Simulation summary

baddeleyite-type TaON
functional: r2SCAN
heat of formation: -2.18 eV per atom

AlYF6 (Fm-3m)
functional: PBE0
heat of formation: -4.05 eV per atom

Ru2TaH (Immm)
functional: rev-vdW-DF2
heat of formation: -0.02 eV per atom

TcReTl2Se4 (R-3)
functional: r2SCAN+rVV10
heat of formation: -0.50 eV per atom

NbTaMnO6 (P2_12_12)
functional: r2SCAN+U
heat of formation: -2.93 eV per atom

Au3Si4P4H (P3m1)
functional: r2SCAN
heat of formation: -0.15 eV per atom

NbNS (R-3m)
functional: HSE06
heat of formation: -1.03 eV per atom

ordered W1.5Mo1.5S10 (Pm)
functional: vdW-DF-cx
heat of formation: -0.62 eV per atom

Pt2Ba4Si (I-42d)
functional: r2SCAN+rVV10
heat of formation: -0.63 eV per atom

Na5C4S2 (P-3m1)
functional: r2SCAN
heat of formation: -0.66 eV per atom

cinnabar-type HgSe
functional: r2SCAN+rVV10
heat of formation: -0.25 eV per atom
observed: HgSe (F-43m): formation enthalpy -43.3 kJ/mol

Y3GeSe2 (Immm)
functional: r2SCAN+rVV10
heat of formation: -1.84 eV per atom

SnMgN2 (Pmc2_1)
functional: r2SCAN+rVV10
heat of formation: -0.56 eV per atom

Bi3TeSe6 (P2_1/m)
functional: r2SCAN+rVV10
heat of formation: -0.26 eV per atom

3C-SiC
functional: r2SCAN+rVV10
heat of formation: -0.32 eV per atom
observed: formation enthalpy -62.7 kJ/mol, or -0.325 eV/atom (3C, 298 K)

ZrBi2O4S (P4/mmm)
functional: HSE06
heat of formation: -1.85 eV per atom